{"compound": "cubic boron arsenide", "system": "carriers: electrons", "method": "a thermal average over PBEsol's bands (fitted to HSE06's, with spin-orbit coupling)", "electrons' conductivity mass on HSE06's bands [mₑ]": 0.293}
{"compound": "orthorhombic SiAs2", "space_group": "Pbam", "method": "r²SCAN+rVV10", "highest vibration at Γ, without the longitudinal shift [cm⁻¹]": 445, "frequency of the strongest infrared line [cm⁻¹]": 378, "share of the strongest infrared line in the strength of all [%]": 41, "strength of the strongest infrared line [km/mol per formula unit]": 124, "strength per volume of all the infrared lines [km/mol per Å³]": 4.31}
{"compound": "Cu1 K1 S1", "space_group": "#62", "method": "r²SCAN+rVV10", "formation energy [eV per atom]": -0.83}
{"compound": "divanadium hydride", "space_group": "#136", "system": "(101) surface plane", "method": "DFT (r2SCAN)", "surface energy [J/m²]": 2.02}